First-principles data

Formula  Space group  Case  Functional  Remark  Result
hexagonal Sc₂In  P6₃/mmc  (101̄0) plane strained biaxially by -3.6%, remaining dimensions unchanged  PET-OMAD-S (machine-learned potential)  -  E(ε) − E(0) 29.57 meV/atom; avg. in-plane stress (+ = tension) -6.490 GPa
trigonal AlGa₂SbAs₂  P3m1  biaxial ε∥ = +2%, (101̄0) plane  PW91  doubtful: it includes the strain energy of another functional's geometry  E(ε) − E(0) -3.160 meV/atom
cubic Ba₆In₂NF  Fm3̄m  uniaxial strain ε = -2.4% along [001]  PET-MAD-S 1.6 (machine-learned potential)  -  E(ε) − E(0) 3.008 meV/atom; uniaxial tensile stress (negative in compression) -1.212 GPa
monoclinic Bi₂Sb  C2/m  +2% [001] uniaxial strain, lateral dimensions fixed  MACE-MPA-0 (machine-learned potential)  -  E(ε) − E(0) 1.886 meV/atom; uniaxial tensile stress (negative in compression) 0.842 GPa
monoclinic magnesium metasilicate  C2/m  biaxial ε∥ = -3%, (100) plane  MACE-MPA-0 (machine-learned potential)  -  E(ε) − E(0) 17.60 meV/atom; avg. in-plane stress (+ = tension) -8.085 GPa
tetragonal NaSr₂LaTi₄O₁₂  P4̄2m  biaxial ε∥ = +0.8%, (001) plane  revPBE+U  -  E(ε) − E(0) 1.335 meV/atom; avg. in-plane stress (+ = tension) 2.182 GPa
GeSi2O6  C2  +3% biaxial strain in the (001) plane  rigid-ion Morse (force field)  -  E(ε) − E(0) 5.375 meV/atom; avg. in-plane stress (+ = tension) 1.987 GPa
zinc-blende indium(III) arsenide  F4̄3m  biaxial ε∥ = -1.2%, (111) plane  PW91  doubtful: it includes the strain energy of another functional's geometry  E(ε) − E(0) 9.971 meV/atom
orthorhombic titanium orthosilicate  Cmmm  uniaxial strain ε = +4.5% along [001]  DFT (PBEsol)  -  E(ε) − E(0) 22.99 meV/atom; uniaxial tensile stress (negative in compression) 17.56 GPa
tetragonal PbBaZr₂O₆  P4/mmm  uniaxial strain ε = -2% along [100]  DFT (PBE)  -  E(ε) − E(0) 4.925 meV/atom; uniaxial tensile stress (negative in compression) -5.470 GPa
tetragonal LuScO₂Br₂  P4mm  biaxial ε∥ = -3.6%, (001) plane  SevenNet-l3i5+D3(BJ) (machine-learned potential)  -  E(ε) − E(0) 30.24 meV/atom; avg. in-plane stress (+ = tension) -7.506 GPa
trigonal ordered Cd₀.₅Hg₀.₅Te  P3m1  uniaxial strain ε = +2.4% along [11̄00]  DFT (PBE)  -  E(ε) − E(0) 2.105 meV/atom; uniaxial tensile stress (negative in compression) 0.841 GPa